First-principles data

Calculations on the (110) face of orthorhombic triiron nitride (Fe3N) (C2221, #20) (Fe termination above FeN) with r2SCAN meta-GGA yield a work function of 4.1 eV.

Calculations on a Mg atom occupying an In lattice site (Mg_In) in orthorhombic ordered InAs0.75P0.25 (Pmm2, #25) (site 1b at 0 0.5 0.02) with DD-RSH-CAM yield a (0/1−) CTL above the VBM of 0.02 eV and a (0/1−) CTL below the CBM of 0.68 eV.

Calculations on a vacancy on the O sublattice (V_O) in rhombohedral AuOF (R-3, #148) with r2SCAN with HSE06 band edges (remark: further charges may be stable) yield a (0/1−) CTL above the VBM of 2.68 eV and a (0/1−) CTL below the CBM of 0.55 eV.

With r2SCAN meta-GGA, we obtain for a dilute Cu solute in delta-TaN (Fm-3m) (remark: it replaces Ta; with a chemical potential of -0.6 eV for the replaced atom) a solution energy relative to the elemental solute of 0.52 eV.

Calculations on the Cr23C6-type Co23B6 (100) surface (half a layer of Co termination above B) with r2SCAN meta-GGA yield a γ_surf of 2.7 J/m2.

Calculations on the monoclinic Tb4N2Se3 (31-2) surface (C2/m, #12) (N termination above Tb4Se3, from the bulk band edges) with HSE06 hybrid DFT (remark: 4f levels left out) yield a VBM depth below vacuum of 5.0 eV.

With HSE06 hybrid DFT, we obtain for a S atom occupying a P lattice site (S_P) in beta-zinc diphosphide (P21/c, #14) (site 4e at 0.38 0.57 0.72) a (1+/0) CTL above the VBM of 0.69 eV, a (1+/0) CTL below the CBM of 0.75 eV, a (0/1−) CTL above the VBM of 1.10 eV and a (0/1−) CTL below the CBM of 0.34 eV.

With r2SCAN meta-GGA, we obtain for orthorhombic NdPdSn (Pnma, #62) an average volume per atom of 24 Å³/atom.